DFT results

At the r²SCAN+SOC level, Hf4Zr4C4N (#12) (remark: doubtful: it includes the strain energy of another functional's geometry) shows an alloy formation enthalpy from the R-3m parent compounds Hf8C4N and Zr8C4N of -0.792 meV per atom.